Computed values

Within HSE06, the F–Cl complex (F<sub>i</sub>–Cl<sub>O</sub>) in monoclinic zirconium dioxide in P2<sub>1</sub>/c (charge -1, spin 1/2, on the O site with 3 Zr at a mean 2.09 Å, about C1 symmetry, nucleus: F with 3 Zr at 2.14 to 2.56 Å and 1 O at 2.29 Å, part of the defect, 3.37 Å from the atom with the most spin) is found to have an atomic spin population (Voronoi partitioning) of 0.009 electrons and a local p-channel spin population (PAW-sphere projection) of 0.002 electrons.

The Ta–Al complex (Ta<sub>Hf</sub>–Al<sub>Hf</sub>) in hafnia in Pca2<sub>1</sub> (charge -1, spin 1/2, about C1 symmetry, nucleus: Ta with 7 O at 1.97 to 2.33 Å, part of the defect and with the most spin) was studied in HSE06 (remark: the electron may be partly the host's own), where its atomic spin population (Voronoi partitioning) equals 0.715 electrons, its net s-electron spin within the atom's projector augmented-wave sphere equals 0.084 electrons, its local p-channel spin population (PAW-sphere projection) equals 0.001 electrons, its integrated d spin density inside the atomic PAW sphere equals 0.709 electrons and its f-orbital spin population in the atom's PAW sphere equals 0.001 electrons.

Within r2SCAN on HSE06 geometries, the S–Au complex (S<sub>Si</sub>–Au<sub>Si</sub>) in silicon (charge +1, spin 1, about C3v symmetry, nucleus: Si with 4 Si at 2.35 to 2.36 Å, 5.9 Å from the atom with the most spin, mean of 3 alike) (remark: the ground state is unsure) is found to have an atomic spin population (Voronoi partitioning) of 0.020 electrons.

Within r2SCAN on HSE06 geometries, the Zr–Hf complex (Zr<sub>Si</sub>–Hf<sub>Si</sub>) in α-quartz silica (charge +1, spin 1/2, about C1 symmetry, nucleus: Si with 4 O at 1.60 to 1.62 Å, 3.28 Å from the atom with the most spin) is found to have an atomic spin population (Voronoi partitioning) of 0.000 electrons.